First-principles data

compound, space group, system, functional, remark, result, measured
tetragonal MgBeTe2, "I-42d, No. 122", -, DD-RSH-CAM with spin-orbit coupling, -, theoretical band gap 2.96 eV, -
monoclinic Sb3O4F7, "P21/m, No. 11", -, hybrid DFT (HSE06), -, theoretical band gap 3.76 eV, -
orthorhombic Y3Cu5, "Pnma, No. 62", -, DFT (r2SCAN), -, shear modulus 20 GPa; Young's modulus 55 GPa, -
hexagonal ErMgPd, "P-62m, No. 189", (11-20) surface plane, DFT (r2SCAN), -, surface energy 1.10 J/m², -
monoclinic K4ZnSe3, "P21/m, No. 11", -, r2SCAN+rVV10, -, shear modulus 9 GPa; Young's modulus 24 GPa, -
hexagonal Sr2CaPtSbTe2, "P63/mmc, No. 194", neutral Ca monovacancy (V_Ca), DFT (r2SCAN), -, change of the net moment by a vacancy 0.00 μB, -
NaCo3Se3, P63/m, -, DFT (r2SCAN), -, net magnetic moment 0.00 μB per atom, -
Ca3Pb4Se7, R3, -, hybrid DFT (HSE06), -, theoretical least direct gap 2.17 eV, -
monoclinic LiCuO2, "C2/c, No. 15", -, r2SCAN+U, -, net magnetic moment 0.00 μB per atom, -
RbBa3Te3Br, P4/mmm, -, r2SCAN+rVV10, -, bulk modulus 28 GPa, -
triclinic Zr4Ti5N10, "P-1, No. 2", interstitial He (He_i), DFT (r2SCAN), in a cell of 19 atoms, binding energy of one added He atom -0.84 eV; volume that one added He atom takes up 1.6 Å³, -
triclinic KSc17Se25, "P1, No. 1", -, DFT (r2SCAN), -, bulk modulus 55 GPa, -
rhombohedral Cr4ZrN5, "R-3m, No. 166", (10-14) surface plane, DFT (r2SCAN), -, work function 3.79 eV, -
hexagonal DyMnGa, "P-62m, No. 189", -, DFT (r2SCAN), -, formation energy -0.52 eV per atom, -
Na5B6C2N4, P-3, (0001) surface, r2SCAN+rVV10, -, work function 2.28 eV, -
rhombohedral PtAg2F, "R3m, No. 160", -, DFT (r2SCAN), the magnetic order is undecided, net magnetic moment 0.08 μB per atom, -
hexagonal UCoGeH2, "P63/mmc, No. 194", -, DFT-PBEsol, -, formation energy -0.41 eV per atom, -
trigonal CaHg3Cd3O6(OH)Cl, "P-3m1, No. 164", (0001) surface plane, r2SCAN+rVV10, -, semilocal ionisation energy 8.01 eV; semilocal electron affinity 6.54 eV, -
rhombohedral Pb2Zr11N10, "R-3m, No. 166", -, DFT (r2SCAN), -, volume 14.1 Å³ per atom, -
LuRhO3, Pnma, -, hybrid DFT (HSE06), -, theoretical band gap 2.78 eV, band gap 2.2 eV
YHfTaO6, P21/c, -, DFT (r2SCAN), -, net magnetic moment 0.00 μB per atom, -
tetragonal aluminium antimonate (AlSbO4), "I41md, No. 109", -, r2SCAN+rVV10, -, formation energy -2.38 eV per atom, -
monoclinic Na3SnGe2P3, "Cm, No. 8", (001) surface plane, DFT (r2SCAN), may be polar, surface energy 0.80 J/m², -
cubic spinel zinc aluminum sulfide, -, -, DFT (r2SCAN), -, density 3.26 g/cm³; energy above competing phases -24 meV/atom, "density 3.3 g/cm³ (spinel, experimental density)"
cubic Rb3Li3Fe2F12, "Ia-3d, No. 230", -, r2SCAN+U, -, shear modulus 19 GPa; Young's modulus 49 GPa, -
hexagonal Hf3Nb4N8, "P63/mmc, No. 194", (11-23) surface plane, DFT (r2SCAN), -, surface energy 2.56 J/m², -
orthorhombic potassium tin trichloride (KSnCl3), "Pna21, No. 33", -, r2SCAN+rVV10, -, shear modulus 5 GPa; Young's modulus 13 GPa, -
hexagonal ThMgSbN, "P63mc, No. 186", -, DFT (r2SCAN), -, shear modulus 46 GPa; Young's modulus 119 GPa, -
ZrMnFe, Imma, (013) surface, DFT (r2SCAN), -, surface energy 2.06 J/m², -
tetragonal ordered Mg0.25Hg0.75S, "I-42m, No. 121", -, DFT (r2SCAN), -, electronic permittivity by r2SCAN 7.12, -
rhombohedral RbKBi(BO3)(CO3), "R-3m, No. 166", -, hybrid DFT (HSE06), -, theoretical band gap 4.67 eV, -
Co8Ge, C2/m, -, DFT (r2SCAN), -, theoretical band gap 0.00 eV, -